Calculated properties

Crystal	Symmetry	Case	Theory	Cell volume per atom [Å3/atom]
BeZn3Te4	P-43m	-3% biaxial strain in the (001) plane	MACE-MPA-0 (machine-learned potential)	27.2
AlIn3Si2S2	C2	-	PET-MAD-S 1.6 (machine-learned potential)	25.6